Si(110) surface with all other surface sites capped by H, reaction SiHCl3(g) → SiHCl2* + Cl* (dissociative adsorption) at two top atoms that surface each other across a trough (bare Si and bare Si), periodic surface cell, 1.25 nm²; r²SCAN+rVV10 (remark: not checked against measurements); energy of adsorption before reaction, with negative values for bound states: -0.30 eV; reaction energy from separated reactants to product: -2.18 eV